Crystal & Symmetry & Case & Theory & Remark & Surface energy [J/m^2] \\
\hline
cubic Cs$_3$IrH$_6$ & No. 225 & (110) surface plane, slab thickness = 12.7 Å & r2SCAN meta-GGA & - & 0.3 \\
Fe2Pt2Ni5 & C2/m & (100) surface, 12.0 Å film & DFT (PBEsol) & - & 2.0 \\
orthorhombic Co$_5$Ga$_6$ & No. 71 & (001) surface plane, slab thickness = 6.0 Å & SOGGA & doubtful: it includes the strain energy of another functional's geometry & 1.9 \\
Pt4NiCu4 & I4/mmm & (001) surface, 5.5 Å film & DFT (PBEsol) & - & 2.2 \\
monoclinic AlBN$_2$ & No. 7 & (010) surface plane, slab thickness = 11.3 Å & r²SCAN+rVV10 & doubtful: it includes the strain energy of another functional's geometry & 2.7 \\
CoNi3Cu2 & P3m1 & (11-20) surface, 4.9 Å film & DFT (PBEsol) & - & 2.5 \\
rhombohedral SrAu$_6$Ge & No. 166 & (10$\bar{1}$0) surface plane, slab thickness = 9.9 Å & PET-MAD-S 1.6 (machine-learned potential) & - & 0.5 \\
Fe2CoAl & F-43m & (110) surface, 8.0 Å film & HSE06 hybrid DFT & doubtful: it includes the strain energy of another functional's geometry & 1.6 \\
tetragonal V$_3$Mo$_4$ & No. 139 & (100) surface plane, slab thickness = 6.1 Å & DFT-LDA & doubtful: it includes the strain energy of another functional's geometry & 3.7 \\
AuCuZn2 & Pmmn & (100) surface, 6.6 Å film & r2SCAN meta-GGA & - & 1.0 \\
tetragonal Rh$_3$Pt & No. 139 & (100) surface plane, slab thickness = 3.8 Å & vdW-DF-C09 & doubtful: it includes the strain energy of another functional's geometry & 3.0 \\
monoclinic Sn$_3$TeSe$_3$ & No. 11 & (001) surface plane, slab thickness = 11.6 Å & SOGGA & doubtful: it includes the strain energy of another functional's geometry & 0.2 \\
V4MoPt5 & P4/mmm & (101) surface, 10.6 Å film & r2SCAN meta-GGA & doubtful: the cell isn't fully relaxed & 2.6 \\
NiSi & P4/mmm & (110) surface, 9.2 Å film & DFT-LDA & doubtful: it includes the strain energy of another functional's geometry & 1.4 \\
tetragonal VGe$_2$ & No. 139 & (100) surface plane, slab thickness = 6.5 Å & PET-OMat-S (machine-learned potential) & - & 1.5 \\
orthorhombic ordered LaGa$_{0.5}$Al$_{2.5}$ & No. 38 & (010) surface plane, slab thickness = 6.6 Å & r²SCAN+SOC & doubtful: it includes the strain energy of another functional's geometry & 1.2 \\
trigonal CsTlZn$_2$Sb$_2$ & No. 164 & (11$\bar{2}$0) surface plane, slab thickness = 9.0 Å & DFT-LDA & doubtful: it includes the strain energy of another functional's geometry & 0.4 \\
Zr5Zn & P4/mmm & (110) surface, 4.5 Å film & HSE06 hybrid DFT & doubtful: it includes the strain energy of another functional's geometry & 1.5 \\
tetragonal YTe$_2$ & No. 129 & (100) surface plane, slab thickness = 15.3 Å & DFT (PBEsol) & - & 0.5 \\
orthorhombic YNiIn$_2$ & No. 63 & (001) surface plane, slab thickness = 14.5 Å & mBEEF & doubtful: it includes the strain energy of another functional's geometry & 1.4 \\
tetragonal B$_4$CO$_4$ & No. 82 & (110) surface plane, slab thickness = 12.1 Å & DFT (PBEsol) & - & 1.3 \\
rhombohedral BeZn$_4$S$_5$ & No. 160 & (11$\bar{2}$0) surface plane, slab thickness = 3.7 Å & r²SCAN+D3(BJ)-ATM & doubtful: it includes the strain energy of another functional's geometry & 0.5 \\
(001) KAuCl₄ surface & P2₁/c & 12.0 Å film & HSE03 & doubtful: it includes the strain energy of another functional's geometry & 0.1 \\
trigonal HgGeS & No. 156 & (11$\bar{2}$0) surface plane, slab thickness = 7.1 Å & r²SCAN+SOC & doubtful: it includes the strain energy of another functional's geometry & 0.2 \\